First-principles data

According to r²SCAN, ZrTiRu (Imma) has a CIELAB lightness of 80, a CIELAB a* of 1, a CIELAB b* of -1 and a C* value in CIELAB color space of 1. According to r²SCAN+U, SrFePoO6 (C2) has a valence band edge splitting ΔE_v between spin channels of 0.72 eV and an opposite-spin conduction band edge above the CBM of 0.21 eV. According to r²SCAN, Sc₄AuSiC₂ (P6̄m2) has an ε″ (interband, 0.5 eV) of 40, an ε″ (interband, 0.75 eV) of 16, an ε″ (interband, 1 eV) of 7.4, an ε″ (interband, 1.25 eV) of 11, an ε″ (interband, 1.5 eV) of 20 and an ε″ (interband, 2 eV) of 28. At the r²SCAN level, Sc₄Ni₂RhZn (R3̄m) shows an ε″ (interband, 0.5 eV) of 79, an ε″ (interband, 0.75 eV) of 38, an ε″ (interband, 1 eV) of 18, an ε″ (interband, 1.25 eV) of 11, an ε″ (interband, 1.5 eV) of 11 and an ε″ (interband, 2 eV) of 8.3. At the r²SCAN level, Mg₆ZnBi (Amm2) shows a total DOS at the Fermi energy calculated with SOC of 0.41 per eV per atom. According to r²SCAN, UAuGa (P6₃/mmc) has a calculated band gap in the presence of spin-orbit coupling of 0.00 eV. According to r²SCAN, Cr₂Rh₃Ir₃ (Pmmm) has a ρλ along the worst axis of 6.78 ×10⁻¹⁶ Ω m² and a current spin polarisation P of 35 %. At the r²SCAN level, TlRe6Se8Cl3 (P-1) shows a nearest-neighbour Re–Cl distance of 2.40 Å, a nearest-neighbour Re–Se distance of 2.51 Å and a nearest-neighbour Tl–Cl distance of 3.08 Å. According to r²SCAN+rVV10, Ca4La2Bi3O2 (I4/mmm) has an absolute value of the nuclear quadrupole coupling constant of lanthanum of 57.7 MHz, a highest La NQR frequency of 12.4 MHz, an EFG tensor eigenvalue V_zz for O of -1.53 ×10²¹ V/m², a η of the EFG at O of 0.00, an absolute value of the nuclear quadrupole coupling constant of oxygen of 0.950 MHz and a highest O NQR frequency of 0.285 MHz. According to r²SCAN+rVV10 shifted to the HSE06 gap, C₂₄H₃₁KN₄O₁₆ (P1̄) has a threshold energy for direct absorption of 1 per micrometer of 3.31 eV, a calculated absorption onset energy minus bandgap of 0.05 eV, a threshold energy for direct absorption of 10 per micrometer of 3.39 eV, a direct optical absorption coefficient α at λ = 589 nm of 0.00 per μm and an ideal solar conversion efficiency of a 0.5 micron thick PV cell without phonon-assisted absorption of 2.2 %. According to r²SCAN, LaBi₃V₄O₁₆ (C222) has an EFG tensor eigenvalue V_zz for La of -1.89 ×10²¹ V/m², a η of the EFG at La of 0.27, an absolute value of the nuclear quadrupole coupling constant of lanthanum of 9.43 MHz and a highest La NQR frequency of 2.01 MHz. At the HSE level, SrMg₃Br₈ (R3̄m) shows a calculated band gap of 5.1 eV.